rutile GeO2 [P42/mnm], Hf migration by the vacancy mechanism, path: the lowest for long-range travel along one line, on Ge's site, paired with a vacancy of Ge, charge -4
functional: r2SCAN
remark: a rival form or path lies close; not checked against measurements
pressure derivative of the migration barrier, dE_m/dP: 1.4 Å³
strain derivative of the migration barrier for biaxial strain in the (001) plane (tensile positive): 89 meV/%
lower limit over orientations of the slope of hopping barrier versus tensile strain, uniaxial loading along [100]: -27 meV/%
largest (most positive) strain coefficient of the migration energy among orientations, under uniaxial tension along [100]: 74 meV/%